With DFT (r2SCAN), we obtain for the (131) surface of Sc6GeTe5 in C2/m (ending in Sc over Sc4GeTe5) a Δz of surface Sc (positive away from the slab center) of -0.57 Å.

With r2SCAN+rVV10 with HSE06 band edges, we obtain for Pm on Mg's site in Mg2TeSe in Cm (site 2a at 0.75 0 0.21) (remark: further charges may be stable; 4f levels left out) a (+/0) level relative to the valence band maximum of 2.36 eV and a donor ionization energy (+/0) of 0.65 eV.